First-principles data

[r2SCAN+rVV10] hydroxylated rutile-SnO₂(110) carrying 4.7 terminal OH nm⁻² and 4.7 bridging OH nm⁻², reaction O-H* + HfCl4 → O-HfCl3* + HCl (first ligand exchange), 1.29 nm² simulation cell (remark: not checked against measurements; a more strongly bound state lies off this path; sensitive to the slab's thickness): energy of adsorption before reaction, with negative values for bound states = -1.76 eV
[rev-vdW-DF2//r2SCAN+rVV10] otherwise H-covered Si(001)-2×1, reaction GeH4(g) → GeH3* + H* (dissociative adsorption; GeH3 goes to the Ge atom and H to the Si atom) at the two atoms of one dimer (bare Si and bare Ge), 2.36 nm² cell (remark: not checked against measurements): energy of adsorption before reaction, with negative values for bound states = -0.36 eV, reaction energy relative to the separated reactants = -1.99 eV
[HSE06-D3(BJ)//r2SCAN+rVV10 with a ωB97M-V cluster correction] otherwise H-covered Ge(001)-2×1, reaction SiHCl3(g) → SiCl3* + H* (dissociative adsorption) at the two atoms of one dimer (bare Ge and bare Ge), 2.56 nm² cell (remark: not checked against measurements): energy of adsorption before reaction, with negative values for bound states = -0.55 eV, reaction energy relative to the separated reactants = -2.05 eV
[RPBE//r2SCAN+rVV10] bare CoSi2(111), ending in a Si-Co-Si trilayer, etch step CCl4(g) → CCl3 (near the surface, with no covalent bond to it) + Cl (on 1 Co and 1 Si) (CCl4 breaking its C-Cl bond), 1.10 nm² cell (remark: not checked against measurements): energy of adsorption before the reaction step (negative if bound) = 0.24 eV
[HSE06-D3(BJ)//r2SCAN+rVV10] hydroxylated (101) surface of α-cristobalite SiO₂, 4.9 OH nm⁻², all single silanols, reaction O-SiMe2(NMe2)* + H2 → O-SiHMe2* + HNMe2 (co-reactant's ligand exchange; following O-H* + SiMe2(NMe2)2 → O-SiMe2(NMe2)* + HNMe2; the grafted Si is bonded to one O of the surface), 1.63 nm² simulation cell (remark: not checked against measurements): energy of adsorption before reaction, with negative values for bound states = -0.09 eV, reaction energy ΔE, separated reactants → separated products = 0.87 eV, product-complex energy relative to the separated reactants (products adsorbed, not yet desorbed) = 0.61 eV, energy cost of desorbing the gaseous product from the surface = 0.26 eV
[HSE06-D3(BJ)//r2SCAN+rVV10] H-covered Si(001)-2×1 with unrebonded SB steps, reaction BCl3(g) + H* → BCl2* + HCl(g) (exchange with a surface group; the two bonds swap partners) at a surface Si atom at a step's edge, 4.73 nm² cell (remark: not checked against measurements): energy of adsorption before reaction, with negative values for bound states = -0.39 eV, reaction energy ΔE, separated reactants → separated products = 0.45 eV, product-complex energy relative to the separated reactants (products adsorbed, not yet desorbed) = 0.24 eV, energy cost of desorbing the gaseous product from the surface = 0.22 eV
[HSE06-D3(BJ)//r2SCAN+rVV10 with a ωB97M-V cluster correction] β-Si3N4(0001) with 6.0 OH and 6.0 NH per nm², etch step (*N)SiF3 + H2O(g) → *NH + SiF3(OH)(g) (H2O breaking the last Si-N back bond; once the site has reacted with 2 HF), 1.50 nm² cell (remark: not checked against measurements; the surface is metastable, as it has a lower form): energy change on adsorption of the intact reactant (negative if bound) = -0.56 eV, overall reaction energy (isolated reactants to isolated products) = -0.34 eV, adsorbed product complex energy with respect to the isolated reactants = -1.08 eV, energy required to desorb the volatile reaction product = 0.74 eV
[ωB97M-V//r2SCAN+rVV10] otherwise H-covered 4H-SiC(0001) with bilayer steps, reaction SiH2(g) + CH3* → CH2(SiH3)* (insertion in a surface bond) at a surface C atom at a step's edge, a neighbouring C bears H, 2.62 nm² cell (remark: not checked against measurements; a structure isn't fully relaxed): energy of adsorption before reaction, with negative values for bound states = -0.63 eV, reaction energy relative to the separated reactants = -2.25 eV
[rev-vdW-DF2//r2SCAN+rVV10] pristine monoclinic WO₃(001), etch step CH3F(g) → CH3 (on 1 O) + F (on 1 W) (CH3F breaking its C-F bond), in-plane supercell area: 1.08 nm2 (remark: not checked against measurements): energy of adsorption before the reaction step (negative if bound) = -0.61 eV, reaction energy from the separated reactants to the product = -0.68 eV
[RPBE//r2SCAN+rVV10] α-AlF₃(011̄2) at its sixfold-coordinated site, ligand transfer F* + SiCl4 → Cl* + SiFCl3, which hands Cl to a top Al atom (originally bonded to 6 F; already with 2 Cl in place of as many F), in-plane supercell area: 1.92 nm2 (remark: not checked against measurements): energy of adsorption before the reaction step (negative if bound) = 0.41 eV
[HSE06-D3(BJ)//r2SCAN+rVV10] fluorinated monoclinic ZrO2(-111), with 18.0 F per nm², etch step *ZrF4 + HF(g) → *ZrF4-F + H (on 1 O) (HF splitting its H-F bond), at a site with one Zr that starts bonded to O at 1.97, O at 1.99, O at 2.24, F at 2.02, F at 2.07, F at 2.16 and F at 2.36 Å, 1.33 nm² cell (remark: not checked against measurements; the surface is metastable, as it has a lower form): energy change on adsorption of the intact reactant (negative if bound) = -0.67 eV
[RPBE//r2SCAN+rVV10] 2×2 Al-adatom reconstruction of clean AlN(0001), reaction H2O(g) → OH* + H* (dissociative adsorption; OH goes to the Al rest atom and H to the Al adatom) at an adatom and the nearest rest atom (bare Al and bare Al), computational cell spanning 1.00 nm^2 (remark: not checked against measurements): energy change on reactant adsorption (adsorbed minus separated) = -1.19 eV, reaction energy relative to the separated reactants = -2.01 eV